With HSE, we obtain for a (100) film of Pt4In (thickness ≈ 9 Å, indexed as {310} in the underlying cubic cell, Pd substituted for the outermost Pt) a mean density of states in a window of roughly ±0.2 eV centred on EF of 0.467 states/eV per atom.

Calculations on the point defect S_P in orthorhombic Ga4NPAs2 (Pmm2, #25) (site fraction 1/4) with GGA-PBEsol yield a mean density of states in a window of roughly ±0.4 eV centred on EF of 0.097 states/eV per atom.

With HSE, we obtain for the (101) surface of YCu4Zn2 (I4/mmm) (3.9 Å film) a calculated VBM–CBM gap of 0.00 eV.

With PET-OMAD-S (machine-learned potential), we obtain for a (11-20) slab of trigonal CaYCu2Ge2 (P-3m1, #164) (6.3 Å thick film) an E_surf of 1.38 J/m2.

Calculations on a (100) slab of monoclinic Ba2Cu2O3 (C2/m, #12) (12.9 Å thick film) with HSE yield a calculated VBM–CBM gap of 3.19 eV.

With PET-OMat-S (machine-learned potential), we obtain for V substituting for Hg (site 4 of 4) in Hg7STe6 (I-4m2) (1 in 14) a ΔE_sub of 0.56 eV.

Calculations on the (311) surface of Au3Cu (Pm-3m) (3.6 Å film) with WC (remark: doubtful: it includes the strain energy of another functional's geometry) yield an E_surf of 1.62 J/m2.

With GAM, we obtain for the (110) surface of Sc2TiZn3 (P4/mmm) (9.1 Å film) a work function of 3.74 eV.

With PET-OMat-S (machine-learned potential), we obtain for a (11-20) slab of hexagonal LaYNi4Sn2 (P-6m2, #187) (8.7 Å thick film) an E_surf of 1.18 J/m2.

Calculations on a (110) slab of cubic LiNbOsSn (F-43m, #216) (8.9 Å thick film) with vdW-DF3-opt1 yield a work function of 4.12 eV.

Calculations on the point defect V_Ta[0] in monoclinic PdTa2Te6 (C2/m, #12) (supercell size: 27 atoms, reference: pure elements) with rVV10 yield an energy of formation of 2.46 eV.

With r²SCAN+rVV10, we obtain for the point defect V_F[0] (3-fold site) in monoclinic BaSr2ZnF8 (P2/m, #10) (calculated in a cell of 36 atoms) a M_tot per cell of 1 μB and a maximum local spin moment of 0.158 μB.